Compound & Symmetry & Functional & Remark & Relative energy E$_{rel}$ (reference: P4/nmm structure) [meV atom⁻¹] \\
\hline
CsRbTe & F-43m & DFT (LDA) & doubtful: it includes the strain energy of another functional's geometry & 7.98 \\
InBi & P6$_{3}$mc, #186 & DFT (LDA) & doubtful: it includes the strain energy of another functional's geometry & 52.43 \\
BaZrN$_{2}$ & R$\bar{3}$m, #166 & DFT-r2SCAN & doubtful: two programs disagree under PBEsol & 189.4 \\